Computed values

Crystal	Space group	Case	Theory	Remark	Result
wurtzite cadmium(II) oxide	-	+2% uniaxial deformation along [1-100], cell otherwise fixed	SOGGA	-	minimum optical phonon frequency ω_min at the Γ point (imaginary modes negative) 56.49 cm⁻¹
Ru3PtNi2	P3m1	-	r2SCAN meta-GGA	-	density of states N(E) averaged over approximately EF ± 0.2 eV 1.007 states/eV per atom; electron spin polarization in an energy window around EF -42.52 %; polycrystalline shear modulus in the Voigt-Reuss-Hill approximation 117.5 GPa; Young's modulus (Voigt–Reuss–Hill average) 307.2 GPa; C11 470.2 GPa; C12 181.1 GPa
Na2AlH5	P4/mmm	-	SevenNet-0 (machine-learned potential)	-	C11 44.29 GPa; C12 1.89 GPa; C13 8.74 GPa; C33 80.92 GPa; C44 -3.80 GPa
LaAsO3	R3m	-	MS2	doubtful	reciprocal of the direction-averaged inverse hole effective mass 4.152 m_0
Ti5Te	Cmmm	-	r2SCAN meta-GGA	-	average volume per atom 17.7 Å³/atom
Mo3S2SeTe3	Cm	-	PET-OMAD-S+D3(BJ) (machine-learned potential)	-	polycrystalline shear modulus in the Voigt-Reuss-Hill approximation 40.64 GPa; Young's modulus (Voigt–Reuss–Hill average) 102.8 GPa; Hill-averaged Poisson ratio 0.265
MoV2N	P4/nmm	-	DFT (PBEsol)	-	minimum optical phonon frequency ω_min at the Γ point (imaginary modes negative) 93.76 cm⁻¹
FeB-type TiSi	Pnma	+1% biaxial strain in the (001) plane, other dimensions held	r2SCAN meta-GGA	-	⟨dNN⟩ 2.489 Å; shortest center-to-vertex distance in the Si coordination polyhedron 2.406 Å; largest Si–ligand distance in the first coordination shell 2.767 Å
Sc4AuGa3	P4/mmm	-	PET-MAD-S 1.6 (machine-learned potential)	-	C44 46.17 GPa; Hill-averaged Poisson ratio 0.341; aggregate compressional wave velocity VP 4.293 km s⁻¹; polycrystalline transverse sound velocity 2.111 km s⁻¹; ΘD (elastic) 264.4 K
Zr4W	I4/m	-	r2SCAN meta-GGA	-	average volume per atom 21.6 Å³/atom
MnScAlS2Se2	P1	-	TPSS	-	net magnetic moment μ 0.71 μB per atom
Y2FeZnC	P4/mmm	-	PET-OMat-S (machine-learned potential)	without LO-TO splitting	top zone-centre optical mode 719 cm⁻¹